DFT results

tungsten carbide (WC) in P-6m2, no. 187, Ru-for-W substitution (RuW), Δμi ≤ 0 and vacancy E_f ≥ 0 as the only bounds on the rich limits, no limits from other compounds / PBEsol on r2SCAN geometries (remark: not checked against measurements) / dissolution energy of Ru from bulk Ru (W-rich): 1.18 eV / dissolution energy of Ru from bulk Ru (C-rich): 0.69 eV
lutetium ruthenium boride (LuRuB4) in Pbam, no. 55, r2SCAN-relaxed structure, c < a < b / HSE06 / Sharvin conductance per unit area through the (001) plane: 0.191 ×10¹⁵ S/m² / Sharvin conductance per unit area through the (100) plane: 0.218 ×10¹⁵ S/m² / Sharvin conductance per unit area through the (010) plane: 0.188 ×10¹⁵ S/m² / Sharvin conductance per unit area through the (110) plane: 0.220 ×10¹⁵ S/m² / Sharvin conductance per unit area through the (101) plane: 0.203 ×10¹⁵ S/m² / Sharvin conductance per unit area through the (011) plane: 0.194 ×10¹⁵ S/m²
an isolated pair of neutral Ni and Tc atoms, lowest electronic state found, positive if the Tc end is positive / scalar-relativistic r2SCAN / dipole moment μ at an interatomic distance of 0.3 Å: 0.05 D / dipole moment μ at an interatomic distance of 0.35 Å: 0.62 D / dipole moment μ at an interatomic distance of 0.4 Å: 1.35 D / dipole moment μ at an interatomic distance of 0.45 Å: 1.45 D / dipole moment μ at an interatomic distance of 0.5 Å: 2.01 D / dipole moment μ at an interatomic distance of 0.6 Å: 2.73 D
amorphous In-Ga-Zn-O (In:Ga:Zn = 2:1:1), O atom (bonded to 1 In, 1 Ga and 1 Zn; 1.60 Å from the defect) at interstitial H (charge +1; as a hydroxyl; nearest metals Zn at 2.2 Å, Ga at 2.4 Å, Zn at 2.4 Å, In at 2.6 Å and In at 2.8 Å) / r2SCAN (remark: not checked against measurements; a learned potential made the glass; without the cell's charged background, about 0.2 eV higher per unit of positive charge; with the core hole its sign may differ) / initial-state O 1s core-level binding energy shift relative to the O average in the defect-free film: 0.33 eV / change in the atom's initial-state O 1s binding energy on introducing the defect: 0.45 eV